First-principles data

rev-vdW-DF2 predicts that subsurface interstitial H under the Ru(10-10) surface (the most weakly bound atom of an adsorbed layer of 10.1 H atoms/nm² (7 per cell), with the others left on the surface, most stable site up to 2.15 Å deep) has a lowest of the three vibrational frequencies of H (host atoms fixed) of 834 cm^-1, a H vib. freq. (fixed host, 2nd highest of 3 modes) of 906 cm^-1 and a frequency ν of the stiffest of the three localized H modes with the host held fixed of 948 cm^-1.